DFT results

1. methylated amorphous SiO2 (a model of SiOCH), with 2.8 Si-CH3 and 1.4 OH per nm², reaction [C2H3O2]* + Ru(chd)(CO)3 → [C2H3O2]Ru(chd)(CO)2* + CO (Ru(chd)(CO)3 = tricarbonyl(1,3-cyclohexadiene)ruthenium) at a full inhibitor layer of acetic acid (bound by AcOH + OH* → C2H3O2* + H2O; 0.7 per nm²), 1.45 nm² cell, gas at 10 Pa: transition-state theory on ωB97M-V//r²SCAN+rVV10 (remark: not checked against measurements; an unconfirmed saddle; one patch of a glass that a learned potential made; the slab may have a lower form; with estimated vibrations) log10 of the net rate per site in s⁻¹ at 150 °C, ignoring competing reactions -14.8, log10 of the net rate per site in s⁻¹ at 250 °C, ignoring competing reactions -12.0, log10 of the net rate per site in s⁻¹ at 350 °C, ignoring competing reactions -10.2
2. bare Mo(110), reaction MoO2Cl2 → MoO2Cl* + Cl* at a full inhibitor layer of 2,2,6,6-tetramethyl-3,5-heptanedione (enol) (bound by Hthd → C11H19O2* + ½ H2; 1.3 per nm²), less one molecule per cell,, 1.54 nm² cell, gas at 10 Pa: transition-state theory on optB88-vdW//r²SCAN+rVV10 (remark: not checked against measurements; an upper limit; with estimated vibrations) log10 of the net rate per site in s⁻¹ at 250 °C, ignoring competing reactions 4.2, log10 of the net rate per site in s⁻¹ at 400 °C, ignoring competing reactions 4.2, log10 of the net rate per site in s⁻¹ at 550 °C, ignoring competing reactions 4.1
3. clean TiN(100), reaction [C4H9O3P]H* + MoCl5 → [C4H9O3P]MoCl4* + HCl at a full inhibitor layer of butylphosphonic acid (bound by BuPO3H2 → PC4H10O3* + ½ H2; 5.6 per nm²), less one molecule per cell,, 1.78 nm² cell, gas at 10 Pa: transition-state theory on optB88-vdW//r²SCAN+rVV10 (remark: not checked against measurements; an unconfirmed saddle; each molecule is taken to wait as the bound ion; other bonds change too; the adsorbed precursor is ionized, so this holds only at about one per cell; the separated products may be too high; with estimated vibrations) log10 of the net rate per site in s⁻¹ at 250 °C, ignoring competing reactions -0.7, log10 of the net rate per site in s⁻¹ at 400 °C, ignoring competing reactions 0.0, log10 of the net rate per site in s⁻¹ at 550 °C, ignoring competing reactions -0.4
4. amorphous Si₃N₄ film surface with NH₂ and NH site densities of 4.3 and 4.3 nm⁻², respectively, reaction N-[C6H12BO2]* + MoCl5 → N-MoCl4* + [C6H12BO2]Cl at a full inhibitor layer of pinacolborane (bound by HBpin + H* → BC6H12O2* + H2; 1.7 per nm²), less one molecule per cell,, 1.16 nm² cell, gas at 10 Pa: transition-state theory on r²SCAN+rVV10 (remark: not checked against measurements; its edge-sharing tetrahedra may be unusually reactive; one patch of a glass that a learned potential made; the slab has a lower form; with estimated vibrations) log10 of the net rate per site in s⁻¹ at 250 °C, ignoring competing reactions -19.8, log10 of the net rate per site in s⁻¹ at 400 °C, ignoring competing reactions -15.9, log10 of the net rate per site in s⁻¹ at 550 °C, ignoring competing reactions -13.5